Computed values

We ran r2SCAN+rVV10 on a lone N2 molecule on a substrate-free, pristine SiO2 sheet with the hexagonal bilayer structure (at its equilibrium site within the opening) and found that its average in-plane outward relaxation of the nearest O atoms away from the guest is 0.02 Å and its average in-plane outward relaxation of the nearest Si atoms away from the guest is 0.01 Å.

We ran r2SCAN+rVV10 on one Ne guest atom on free-standing monolayer 1H-WS2 with a top-and-bottom pair of V_S (closest possible) (at the maximum of the minimum-energy path through the sheet) (remark: bonds of the sheet break open; new bonds form within the sheet) and found that its pore expansion (mean in-plane displacement of the nearest atoms away from the guest) is 1.60 Å.

We ran r2SCAN+rVV10 on one neon atom on suspended monolayer 1H-WSe2 with a single top-side selenium vacancy (at its equilibrium site within the opening) (remark: new bonds form within the sheet) and found that its average in-plane outward relaxation of the nearest Se atoms away from the guest is 0.15 Å, its maximum atomic displacement in the sheet is 1.71 Å and its net spin magnetisation is 0.00 μB.